Formula, Space group, System, Method, Remark, Result
surface reaction CH2CH_ads → CH2C_ads + H_ads on single-crystal Ir(111), -, -, rev-vdW-DF2, -, C-H separation at the saddle point for the dissociating bond 1.39 Å; TS imaginary mode frequency with a frozen slab (absolute value) 497 cm^-1; net atomic Bader charges summed over the adsorbate in the transition state -0.26 e; ZPE correction to the forward barrier -0.10 eV
adlayer of Cp on Al-terminated θ-CuAl2(001), -, 1.83 nm² cell, optB88-vdW//rev-vdW-DF2, not checked against measurements; lies above a mixture of thinner and denser layers in rev-vdW-DF2, "average formation energy per adsorbate at a coverage of 3.3 nm⁻², relative to gas-phase CH4 and H2 5.15 eV"
W on Ga's site with added H near the interface of amorphous Al2O3 on amorphous InGa3Zn2O8, -, 0.6 Å into the amorphous InGa3Zn2O8 from interface 1, hybrid DFT (HSE06), one site in one model; this method missed its lab check, "a_iso (183W, atom with the most spin, q = +1) -129.5 MHz"
reaction PhEt* + O* → cyclo[C(CHCH3)CHCHCHCHCH]* + OH* on Mo(321), -, PhEt: ethylbenzene, rev-vdW-DF2, -, C-H separation at the saddle point for the dissociating bond 1.44 Å; hydrogen-oxygen distance in the activated complex (bond being formed) 1.20 Å; TS imaginary mode frequency with a frozen slab (absolute value) 1302 cm^-1; net atomic Bader charges summed over the adsorbate in the transition state -1.92 e; ZPE correction to the forward barrier -0.11 eV
"Y–Ce co-doped polar o-phase Hf0.5Zr0.5O2 (Pca2_1) with Y on 12.5% and Ce on 6.25% of cation sites, compensated by vacancies on 3.12% of O sites", -, "stress-free, one quasi-random Hf13Zr13Y4Ce2O62 cell", r²SCAN+rVV10, not checked against measurements; the polar phase is strongly distorted; a more distorted form of the stress-free polar phase is lower, direction-averaged optical permittivity 4.87
gas-phase reaction Ca(acac)2 + H2O → Ca(OH)(acac) + Hacac, -, acac: acetylacetonato, PBE0-D3(BJ), not checked against measurements, "ΔH_rxn at 298 K 124.8 kJ/mol; reaction entropy change at 298 K, 1 bar 51 J/(mol K)"
Ge–H bond oxidation in Ge(GeH3)F2-H (germanium cluster model) by aqueous peracetic acid (PAA), -, "3 further explicit waters, etchant at 1 mol/L, one-step oxidation", ωB97M-V/SMD//B3LYP-D4, "this method missed its lab check; the change with temperature is unreliable; B3LYP-D4 and ωB97M-V disagree, so the saddle may be misplaced; probably too high, as this functional overestimates saddles with a long O-O bond; ωB97M-V's barriers for Ge and SiGe are far above those from measured etch rates", maximum Gibbs energy rise from the reactants or any minimum to a later transition state at 80 °C 148.2 kJ/mol; base-10 logarithm of the per-bond Eyring rate in s⁻¹ at 80 °C and an etchant concentration of 1 mol L⁻¹ -9.1
gas-phase reaction HfCl3(OEt) → HfCl3(OH) + C2H4, -, -, transition-state theory on ωB97M-V//PBE0-D3(BJ), not checked against measurements, "common logarithm of the unimolecular rate coefficient in the high-pressure limit (s⁻¹), 200 °C -15.2; common logarithm of the unimolecular rate coefficient in the high-pressure limit (s⁻¹), 300 °C -10.1; common logarithm of the unimolecular rate coefficient in the high-pressure limit (s⁻¹), 400 °C -6.5"
the reaction AlH2(CH3)* → AlH2* + CH3* on Al/Ir-terminated IrAl(110), -, -, harmonic transition-state theory on r²SCAN+rVV10//rev-vdW-DF2, "the same calculation in rev-vdW-DF2 missed its lab check on barriers; a bond is so stretched that an adsorbate may be little more than its pieces; the barrier may be far too high, as the path may not begin at the reactant's lowest pose", "log10 k_fwd (s⁻¹) at 200 °C -4.2; log10 k_fwd (s⁻¹) at 300 °C -1.4; log10 k_fwd (s⁻¹) at 400 °C 0.5; log₁₀(k_−1/s⁻¹), reverse step, per site with θ = 1 for each reacting adsorbate, T = 300 °C 6.1"
"HfO2, tetragonal, S.G. P42/nmc, 6.25% of cation sites occupied by Si", -, "clamped to the polar phase's (111) plane at 0% biaxial strain, in its own lowest orientation, one quasi-random Hf30Si2O64 cell", DFT (LDA), "not checked against measurements; the tetragonal cell is distorted, and is tetragonal only on average", short lattice constant of the pseudocubic cell 5.007 Å; second-longest pseudocubic lattice parameter 5.024 Å; longest pseudocubic lattice parameter 5.146 Å
hydrolytic Si–N scission by liquid H2O in a Si(NH2)2F-NHSiH3 cluster representing silicon nitride, -, "1 further explicit water, in pure water, associative path", ωB97M-V/C-PCM//B3LYP-D4, this method missed its lab check, "Gibbs free energy of the reactant complex relative to the separated reactants at 25 °C 21.0 kJ/mol; ΔG(separated reactants → TS1) for Si-O formation with 2 H transfers at 25 °C 73.8 kJ/mol; Gibbs free energy of the first intermediate (adduct) relative to the separated reactants at 25 °C -23.2 kJ/mol; Gibbs free energy of the second intermediate (adduct) relative to the separated reactants at 25 °C 53.6 kJ/mol; relative free energy ΔG of the adduct INT3 at 25 °C with the separated reactants as reference 34.9 kJ/mol; ΔG_TS4 relative to the sum of the isolated reactants (Si-N scission, T = 25 °C) 41.1 kJ/mol"
bare Ru(0001), -, "reaction Ru(cymene)(chd) → Ru(cymene)* + chd* (Ru(cymene)(chd) = (1,3-cyclohexadiene)(p-cymene)ruthenium) at a full inhibitor layer of aniline (bound by aniline → C6H6N* + ½ H2; 1.9 per nm²), 1.57 nm² cell", rev-vdW-DF2//r²SCAN+rVV10, "not checked against measurements; a spectator ligand has slipped on or left its metal; from a constrained structure, not a true saddle; its electronic state is in doubt", "transition-state energy relative to the separated reactants 1.36 eV; ΔE‡ (from the adsorbed state) 2.36 eV; change in transition-state energy on inhibition, inhibited minus uninhibited, most favourable site on each surface 3.57 eV"
adsorbed TaCl5 on a bare monoclinic ZrO2 (-111) surface, -, "coverage 0.75 per nm², intact", RPBE-D3//r²SCAN+rVV10, not checked against measurements, E_ads (negative for stable adsorption) -2.68 eV
a-InGaZnO4 obtained at a quenching rate of 3 K ps⁻¹, -, "O atom (bonded to 1 In, 1 Ga and 1 Zn; 3.51 Å from the defect) at interstitial H (charge -1; as a hydroxyl; nearest metals Ga at 2.6 Å, Ga at 2.6 Å, Zn at 3.1 Å, Zn at 3.1 Å and Zn at 3.2 Å)", LAK on r²SCAN geometries, "such values missed their lab check; a learned potential made the glass; metals trap two of the electrons, and in HSE06 such forms are almost never as stable as charge +1; includes a lasting rearrangement of the glass", ¹⁷O quadrupolar coupling constant C_Q -2.18 MHz
Si(100)-(2×1) surface with one NH2 and one H per dimer (all NH2 on the same side of the dimer row), -, "etch step (*Si)2(*SiH)Si(NH2) + HF(g) → (*Si)2(*SiH)SiF + NH3(g) (HF replacing NH2), 1.18 nm² cell", transition-state theory on RPBE//r²SCAN+rVV10, r2SCAN+rVV10 missed its lab check on barriers, log10 of the forward rate per vacant site (s⁻¹) from the gas at a reactant partial pressure of 1 Torr and 25 °C -0.4; log10 of the forward rate per vacant site (s⁻¹) from the gas at a reactant partial pressure of 1 Torr and 250 °C 0.6; log10 of the forward rate per vacant site (s⁻¹) from the gas at a reactant partial pressure of 1 Torr and 600 °C 1.2; log10 of the rate constant in s⁻¹ for passage from the adsorbed state through the TS at 25 °C 2.7; log10 of the rate constant in s⁻¹ for passage from the adsorbed state through the TS at 250 °C 6.9; log10 of the rate constant in s⁻¹ for passage from the adsorbed state through the TS at 600 °C 9.1
adsorbed CH4 on Ni(111), -, -, rev-vdW-DF2, -, C–H bond length in the adsorbate 1.10 Å
hexagonal lanthanum sesquioxide, -, W on the La site, r²SCAN with HSE06 band edges, a further charge may be stable, q_max (stable charge states) 3 e; lowest stable charge state -3 e
"anatase TiO2:Bi (2 Bi replacing Ti, 1 O vacancy, 16-formula-unit cell)", -, "lowest arrangement found, stress-free, space group P-1, the ideal anatase cell's axes a ≤ b", DFT-PBEsol, not checked against measurements; the anatase cell is partly reconstructed, a 3.744 Å; cell length b 3.831 Å; c 10.005 Å; V_cell/Z 35.85 Å3; greatest deviation of any interaxial angle from 90° 2.3 °
bare Mo(110) versus amorphous Si3N4 with 4.3 NH2 and 4.3 NH per nm², -, "initial uptake of MoCl5 after the inhibitor tris(dimethylamino)(methyl)silane (100 Pa; a full layer wherever it stays), precursor at 10 Pa", transition-state theory on optB88-vdW//r²SCAN+rVV10 (no better than guessing on published processes), "r2SCAN+rVV10 missed its lab check on sticking probabilities; first steps on ideal surfaces, not a film's selectivity; one patch of a glass that a learned potential made; the slab has a lower form; this approach missed its lab check on selectivity; uptake on Mo(110) may be too high; uptake on Si3N4 may be too high", log10(R_Mo(110)/R_Si3N4) for uptake at 250 °C 0.0
gas-phase ion-pair formation e⁻ + Si(OH)(OEt)3 → Si(OEt)3⁺ + OH⁻ + e⁻, -, -, r²SCAN-D4//ωB97X-D3(BJ), not checked against measurements, minimum energy thermochemically required for the reaction at 0 K 9.92 eV
a-InZnO (In:Zn = 1:3), -, "O atom (bonded to 2 In and 2 Zn at 1.98 to 2.25 Å), defect-free, quenched sample 1", LAK on r²SCAN geometries, such values missed their lab check; a learned potential made the glass, ¹⁷O quadrupolar coupling constant C_Q 1.78 MHz
α-quartz silicon(IV) oxide, "P3221, no. 154", "C on the O site, charge +2, C1 symmetry, atom: the defect's C, with 1 O and 2 Si as neighbours", DFT (r2SCAN), further local modes may be missing, single-atom spring constant k_max along the stiffest direction with all other atoms clamped 60.8 eV/Å²; middle eigenvalue of the on-site force-constant matrix with all other atoms held fixed 26.7 eV/Å²; smallest eigenvalue of the on-site force-constant matrix with all other atoms held fixed 12.8 eV/Å²
a-AlN, -, one Ar atom, PBE0-D3(BJ) on r²SCAN+rVV10 geometries, "not checked against measurements; a learned potential made the glass; in some cells a lower path may be missing, or one of the path's saddles is unconfirmed, so the barrier may be too low, or counted from a lower form of the glass", "median Ea for diffusion (highest transition state on the easiest route through the glass vs. the most stable site, n = 5 cells) 4.87 eV"
an isolated pair of neutral Na and Mo atoms, -, "lowest electronic state found, positive if the Mo end is positive", scalar-relativistic r²SCAN, -, dipole moment at R = 0.2 Å 1.19 D; dipole moment at R = 0.25 Å -1.70 D; dipole moment at R = 0.3 Å 3.50 D; dipole moment at R = 0.35 Å 4.48 D; dipole moment at R = 0.4 Å -0.98 D; dipole moment at R = 0.45 Å -1.03 D
non-crystalline Si3N4 with 4.3 surface NH2 and 4.3 surface NH per square nanometer, -, "reaction N-H* + SiH3(NSi2H6) → N-SiH2(NSi2H6)* + H2, 1.16 nm² cell", r²SCAN+rVV10, not checked against measurements; its edge-sharing tetrahedra may be unusually reactive; one patch of a glass that a learned potential made; the slab has a lower form, "reaction energy with the products still adsorbed, referenced to the separated reactants -1.06 eV; ΔE, separated reactants → separated products -0.98 eV; E_des of the gaseous product 0.08 eV"
RuO(OH)* + H* -> RuO* + H2O* step on the Al-terminated RuAl(100) slab, -, -, optB88-vdW//rev-vdW-DF2, this method puts whole depositions too far uphill, "reaction energy E_rxn, non-interacting separate adsorbates 1.13 eV"
the 180° domain wall on (100) in polar orthorhombic (Pca21) HfO2, -, "with the tetragonal pattern kept and the polar layers in register, at -1% biaxial strain across the polar axis", DFT-PBEsol, not checked against measurements, "domain wall formation energy per unit area 260.3 mJ/m²; DW motion barrier for a uniform one-step displacement of the whole wall, O confined to its cation tetrahedron 105.0 mJ/m²; polarisation change across the wall, with oxygen remaining in its cation tetrahedron 114.8 μC cm⁻²"
gaseous ReH4⁺, -, "triplet, cation of: rhenium tetrahydride", ωB97M-V//ωB97X-D3(BJ), "the singlet is spin-contaminated, so the true gap is probably about twice this", ΔE_elec(singlet − triplet) 0.47 eV
Ge (Fd-3m) with B on 1.56% of the Ge sites (6.8×10²⁰ cm⁻³), -, "periodic array of neutral dopants, at the undoped r2SCAN lattice, no spin-orbit coupling, conduction band edge taken at L", LAK on r²SCAN geometries, not checked against measurements, "ΔE of the lowest split CBM level (doped minus undoped) 0.018 eV; spectral weight (split conduction band edge, lowest level) 89 %; ΔE of the second-lowest split CBM level (doped minus undoped) 0.076 eV; fraction of conduction-band-edge spectral weight in the second lowest of the split levels 9 %"
amorphous 1:2:1 indium-gallium-zinc oxide, -, "Ga atom (bonded to 4 O; 3.18 Å from the defect) at interstitial H (charge +1; as a hydroxyl; nearest metals Ga at 2.3 Å, Zn at 2.4 Å, Ga at 2.5 Å, Zn at 2.7 Å and Ga at 2.9 Å)", LAK on r²SCAN geometries, such values missed their lab check; a learned potential made the glass, NQCC C_Q for Ga-71 -24.7 MHz
reaction MoO2Br2(g) + 5/2 Si2H6(g) → MoSi2(s) + SiBr2(g) + 2 SiO(g) + 15/2 H2(g), -, -, ωB97M(2) with measured sublimation enthalpies and rev-vdW-DF2's formation energy of the solid, the same calculation in ωB97M-V missed its lab check, 298 K reaction enthalpy 0.11 eV
gaseous SnH(vinyl), -, name: hydrido(vinyl)tin, ωB97M-V//ωB97X-D3(BJ), -, proportion of Sn 5p character in the extra electron's orbital in the optimised anion structure 91 %; proportion of C 2p character in the extra electron's orbital in the optimised anion structure 9 %; rms radius of the added electron's orbital at the anion equilibrium geometry 2.3 Å